DFT results

model 2 of the a-SiO$_{2}$/a-InGaZnO$_{4}$ interface with a nearby O vacancy and added Se, 0.5 Å into the amorphous InGaZnO4 from interface 1 / DFT (r2SCAN) (remark: one site in one model; includes a wider rearrangement of the stack; a lower structure may be missing; the defect moves or rebonds away from this site; not checked against measurements) / binding energy of Se relative to a free Se atom (positive if bound), charge state +2 before and after binding: 2.34 eV / E$_{b}$(Se) at E$_{F}$ = E$_{V}$ of a-InGaZnO$_{4}$ (vs. free Se atom, E$_{b}$ > 0 means bound): 2.34 eV / selenium binding energy (positive when bound, relative to the free atom) for a midgap Fermi level in amorphous InGaZnO$_{4}$: 2.34 eV